Simulation summary

At the r2SCAN0 level, Mg7Al22O40 (Cm) (remark: without LO-TO splitting) shows a top zone-centre optical mode of 940 cm-1.

According to r2SCAN+rVV10, Ag₂ZnSiS₄ (I-4, no. 82) (remark: without LO-TO splitting) has a top zone-centre optical mode of 503 cm-1.

At the r2SCANh level, Ti₂SnO₆ (Pnnm, no. 58) (remark: without LO-TO splitting) shows a top zone-centre optical mode of 812 cm-1.

At the r2SCANh level, Cu2ZnSiTeSe3 (Cm) (remark: without LO-TO splitting) shows a top zone-centre optical mode of 403 cm-1.

At the r2SCAN meta-GGA level, BaGeSi3O9 (P-6c2) (remark: without LO-TO splitting) shows a top zone-centre optical mode of 1147 cm-1.

According to r2SCAN+rVV10, ordered ZrSe₁.₅S₁.₅ (Pm, no. 6) (remark: without LO-TO splitting) has a top zone-centre optical mode of 528 cm-1.

At the r2SCANh level, CaSnO3 (Pnma) (remark: without LO-TO splitting) shows a top zone-centre optical mode of 746 cm-1.

At the r2SCANh level, DyAgSe2 (P212121) (remark: without LO-TO splitting) shows a top zone-centre optical mode of 209 cm-1.

At the r2SCAN+U level, Y2MnFeO6 (P21/c) (remark: without LO-TO splitting) shows a top zone-centre optical mode of 629 cm-1.

At the r2SCAN+U level, LiNiCoF₆ (P4₂nm, no. 102) (remark: without LO-TO splitting) shows a top zone-centre optical mode of 570 cm-1.

At the r2SCAN meta-GGA level, CaMg₃(CO₃)₄ (R-3, no. 148) (remark: without LO-TO splitting) shows a top zone-centre optical mode of 1463 cm-1.

According to r2SCAN meta-GGA, BiScO4 (P2/c) (remark: without LO-TO splitting) has a top zone-centre optical mode of 674 cm-1.